DFT results

Q: What does PBEsol give for beta-brass (CuZn) [Pm-3m] (+2% biaxial strain in the (111) plane, other dimensions held)?
A: The mean density of states in a window of roughly ±0.2 eV centred on EF is 0.250 states/eV per atom, the average vF is 13.27 10⁵ m/s, the unscreened plasma energy averaged over polarisation directions is 9.649 eV, the Drude plasma frequency for light polarized in the basal plane is 9.640 eV, the unscreened plasma frequency along c is 9.669 eV and the (ρλ)_avg over directions is 7.145 10⁻¹⁶ Ω m².

Task: estimate the vdW-DF-cx result for NiAs-type CuSn (at 4 GPa).
Answer: mean density of states in a window of roughly ±0.2 eV centred on EF 0.306 states/eV per atom and average vF 11.63 10⁵ m/s

As measured, unstrained Pt (fcc, Fm-3m) has a plasma energy of 5.15 eV (optical).
Q: What does r²SCAN give for face-centered cubic Pt (-2.4% uniaxial strain along [110])?
A: The mean density of states in a window of roughly ±0.2 eV centred on EF is 1.686 states/eV per atom, the average vF is 4.411 10⁵ m/s, the unscreened plasma energy averaged over polarisation directions is 8.975 eV, the (ρλ)_avg over directions is 3.701 10⁻¹⁶ Ω m², the E_strained − E_unstrained is 5.197 meV atom⁻¹ and the uniaxial stress (tension positive) is -5.300 GPa.

Task: estimate the r²SCAN result for hexagonal WC [P-6m2] (+2.25% biaxial strain in the (10-10) plane).
Answer: mean density of states in a window of roughly ±0.2 eV centred on EF 0.117 states/eV per atom, unscreened plasma energy averaged over polarisation directions 2.958 eV, (ρλ)_avg over directions 33.65 10⁻¹⁶ Ω m², E_strained − E_unstrained 29.18 meV atom⁻¹ and avg. in-plane stress (+ = tension) 19.17 GPa

Task: estimate the revPBE result for hexagonal TaW2C3 [P-6m2].
Answer: mean density of states in a window of roughly ±0.2 eV centred on EF 0.345 states/eV per atom

Task: estimate the optB86b-vdW result for CsCl-type AlIr (-1.5% biaxial strain in the (001) plane).
Answer: mean density of states in a window of roughly ±0.2 eV centred on EF 0.305 states/eV per atom, unscreened plasma energy averaged over polarisation directions 4.663 eV, Drude plasma frequency for light polarized in the basal plane 4.402 eV, unscreened plasma frequency along c 5.146 eV, (ρλ)_avg over directions 17.32 10⁻¹⁶ Ω m² and basal-plane ρλ 26.11 10⁻¹⁶ Ω m²

Task: estimate the PW91 result for tetragonal Ru2W [I4/mmm].
Answer: mean density of states in a window of roughly ±0.2 eV centred on EF 1.238 states/eV per atom and average vF 4.235 10⁵ m/s

Task: estimate the LDA result for cubic AlPtLi2 [F-43m].
Answer: mean density of states in a window of roughly ±0.2 eV centred on EF 0.333 states/eV per atom and average vF 8.748 10⁵ m/s

Task: estimate the PBEsol result for B2 LuAu [Pm-3m].
Answer: mean density of states in a window of roughly ±0.2 eV centred on EF 0.479 states/eV per atom, average vF 7.145 10⁵ m/s, Hill-averaged shear modulus GH 41.93 GPa, Hill-averaged Young's modulus 111.3 GPa, C11 153.2 GPa and C12 84.15 GPa

Task: estimate the LDA result for CaPb3 [Pm-3m].
Answer: mean density of states in a window of roughly ±0.2 eV centred on EF 0.345 states/eV per atom

Task: estimate the optB86b-vdW result for rhombohedral AgRu [R-3m].
Answer: mean density of states in a window of roughly ±0.2 eV centred on EF 1.344 states/eV per atom and average vF 3.625 10⁵ m/s

Task: estimate the PBE result for B2 RhY [Pm-3m].
Answer: mean density of states in a window of roughly ±0.2 eV centred on EF 0.552 states/eV per atom and average vF 4.814 10⁵ m/s